DFT results

MgCdZn2SeTe3 in Pm by DFT (LDA) => calculated band-gap energy 0.68 eV
tetragonal ZrO2(100), 3.6 Å thick by LAK (remark: doubtful: it includes the strain energy of another functional's geometry) => surface energy 1.06 J/m² [lab value: ZrO2 (tetragonal, P42/nmc): mean surface energy 0.9 J/m² (powder, nanostructure, surface enthalpy, nanocrystalline, area from XRD crystallite size, oxide melt solution calorimetry)]